With PBEsol on HSE06 geometries, we obtain for the carbon–carbon complex (CB–CB) in cubic BN (charge -1, spin 1/2, about C1 symmetry, nucleus: N with 3 B at 1.47 to 1.49 Å, 1.95 Å from the atom with the most spin) (remark: this charge is never the stable one) an isotropic hyperfine parameter A_iso of ¹⁴N of 70.4 MHz, an axial part b of the ¹⁴N hyperfine interaction (A∥ = a_iso + 2b) of 13.4 MHz, a ¹⁴N quadrupole coupling constant e²qQ/h of -1.16 MHz and a site spin magnetisation (Voronoi-cell integration) of 0.238 electrons.